Computed values

Q: What does rVV10 give for In4GaAlP6 (space group Cm) (+3% uniaxial strain along [100])?
A: The hole mass (harmonic mean over directions) is 0.158 m_e.

Task: estimate the DFT-PBE result for Li4CaB2O6 (space group Pnnm, orthorhombic) (-1.5% (100) biaxial strain) (remark: doubtful).
Answer: hole mass (harmonic mean over directions) 6.293 m_e